Calculated properties

Crystal  System  Method  Remark  Result
hydroxylated rutile SnO2(110) with 4.7 on-top OH and 4.7 bridging OH per square nanometre  reaction OH* + NH3 → NH2* + H2O (surface group's replacement), 1.29 nm² supercell  r2SCAN+rVV10  other bonds change too; sensitive to the slab's thickness  zero-point correction to the reaction energy (from the separated reactants to the separated products) 0.06 eV
surface-chlorinated monoclinic HfO2(-111) (Cl coverage: 9.2 atoms/nm²)  ligand transfer Cl* + HCOOH → HCOO* + HCl, which hands HCOO to a top Hf atom (originally bonded to 4 O and 3 Cl), 1.31 nm² supercell  r2SCAN+rVV10  a far lower form of the product probably exists; includes the strain of a crowded layer; the product has a lower form  zero-point correction to the reaction energy (from the separated reactants to the separated products) -0.14 eV
a-SiO2 surface, OH coverage 4.1 nm⁻²  reaction O-H* + O-Fe(C5H5)* → (O)2Fe* + CpH (later ligand exchange; following O-H* + FeCp2 → O-Fe(C5H5)* + CpH; the grafted Fe is bonded to one O and one OH of the surface), 1.45 nm² supercell  r2SCAN+rVV10  may be largely strain; one patch of a glass that a learned potential made  zero-point correction to the reaction energy (to the separated products) -0.06 eV
amorphous phase of CaMgSi2O6  reaction Ca-O + HF → Ca-F + H-O of one molecule with one Ca-O bond, attack at Ca in 6-fold O coordination, breaking a typical 2.26 Å bond to O, which has 1 Si and 3 Ca nearest neighbors and bond angles of 90°, 117° and 127° with that bond  r2SCAN+rVV10  a learned potential made the glass; other bonds change too; the molecule falls apart with no barrier; the attacked bond doesn't fully break; includes a lasting rearrangement of the glass  zero-point correction to the reaction energy (from the free gas and the empty glass) 0.10 eV
amorphous La2O3  reaction La-O + HCl → La-Cl + H-O of one molecule with one La-O bond, at one 2.33 Å bond picked for a low transition state, with the attacked La bonded to 5 O, and the leaving O to 3 La at angles of 104° and 141° to the bond  r2SCAN+rVV10  a learned potential made the glass; other bonds change too; the molecule falls apart with no barrier; the attacked bond doesn't fully break  zero-point correction to the reaction energy (from the free gas and the empty glass) 0.15 eV
otherwise clean InN(10-10) surface  reaction Al(CH3)2* → AlCH3* + CH3* (decomposition of an adsorbed fragment; the group's CH3 moves to a surface In atom that is three or more bonds from its site, and its Al atom bonds to a surface N atom that is two bonds from its site) at two bonded surface atoms (In-H and N-Al(CH3)2), 1.61 nm² supercell  r2SCAN+rVV10  the initial surface has a lower form  zero-point correction to the reaction energy 0.00 eV
amorphous Al3O3N  reaction Al-O + H2 → Al-H + H-O of one molecule with one Al-O bond, at one 1.84 Å bond picked as typical, with the attacked Al bonded to 3 O and 1 N, and the leaving O to 3 Al at angles of 112° and 141° to the bond  r2SCAN+rVV10  a learned potential made the glass; other bonds change too; the molecule falls apart with no barrier  zero-point correction to the reaction energy (from the free gas and the empty glass) 0.28 eV
Si(110) with one F bonded to every outermost Si atom  etch step Br(g) → Br (on the site's own Si), with the surface's Si-Si parted (the first reaction of Br• near the Si-Si chain bond of (*Si)(*SiF)SiF2; once the site has reacted with 1 F2), 1.25 nm² supercell  r2SCAN+rVV10  without the halogen atom's spin-orbit coupling  zero-point correction to the reaction energy (from the separated reactants to the product) 0.02 eV
Ru(10-10) + 1.1 Cl nm⁻² (terrace)  etch step *RuO2 + *Cl → RuO2Cl(g) (the Ru is an adatom, and takes Cl from the terrace), 0.92 nm² supercell  r2SCAN+rVV10  r2SCAN+rVV10's magnetism here may be an artefact; the open-shell product is less sure  zero-point correction to the reaction energy (to the separated products) -0.03 eV